crystal & space group & case & experimental value & theory & result \\
\hline
Se4 Sn1 Ta1 & P3̄m1 & (0001)-plane biaxial strain: +1.5% & - & PBE+D3(BJ) & (0001) out-of-plane strain -0.959 % \\
wurtzite beryllium monoxide & - & -1.5% uniaxial strain parallel to [0001] & unstrained BeO (P63mc): density 3000 kg/m³ (300 K); unstrained BeO (hexagonal, P63mc): a = 2.69, c = 4.37 Å & PBEsol & lattice parameter a 2.703 Å; c lattice constant 4.312 Å; mass density 3.045 g/cm^3; average distance from each atom to its closest neighbor 1.638 Å; min. Be–1NN distance 1.638 Å; longest Be–X distance (X = first-shell neighbor) 1.644 Å \\
titanium(III) nitride (TiN) & - & - & - & revPBE & D(E) averaged from about 0.2 eV below to about 0.2 eV above EF 0.406 states/eV per atom; mean Fermi speed 7.284 10⁵ m/s \\
C1 N2 Nb1 Ti2 & I4mm & - & - & PBEsol & D(E) averaged from about 0.2 eV below to about 0.2 eV above EF 0.312 states/eV per atom; Drude plasma energy ħω_p averaged over directions 6.858 eV; basal-plane Drude plasma energy ħω_p 7.846 eV; Drude plasma frequency for light polarized along c 4.239 eV; ⟨ρλ⟩ (orientational average) 7.928 10⁻¹⁶ Ω m²; ρλ figure of merit for basal-plane transport 6.282 10⁻¹⁶ Ω m² \\